Computed values

compound  space group  theory  depairing critical current density in the clean limit [MA/cm²]
AlHf₃N  Cmcm, orthorhombic  derived from Eliashberg theory (on r2SCAN's linear response, with PBEsol's spin-orbit correction)  1.77
Au₄MgSc₃  R3̄m, rhombohedral  derived from Eliashberg theory (on r2SCAN's linear response, with PBEsol's spin-orbit correction)  6.8